Computed values

| Formula | System | Theory | Remark | Fermi contact hyperfine constant of ⁷⁵As [MHz] | Axial hyperfine interaction parameter b for ⁷⁵As (where A∥ = a + 2b) [MHz] |
|---|---|---|---|---|---|
| GaAs (gallium monoarsenide) | vacant gallium site complexed with an arsenic-on-gallium antisite defect (Va_Ga–As_Ga), charge -2, spin 1/2, about Cs symmetry, nucleus: As with 4 As at 2.50 to 2.58 Å, part of the defect, 2.58 Å from the atom with the most spin | DD-PBE0 on HSE06 geometries | the isotropic part lacks core polarization | 2253 | 13.9 |